Simulation summary

Crystal; Symmetry; Method; Theoretical VBM–CBM gap [eV]
Sb2OS2; P4/nmm; G0W0 with spin-orbit coupling; 0.23
Ca2BiO2(AsO4); Cmc21; r2SCAN+rVV10; 3.75
Zn2BeO3; Cmc21; HSE06; 3.94
K2HfSi3O9; P63/m; HSE06; 6.58